Calculated properties

According to evGW0@r²SCAN, CdZrSeO6 (P312) (on the lattice of CdTiSeO6) has a calculated bandgap energy of 4.06 eV.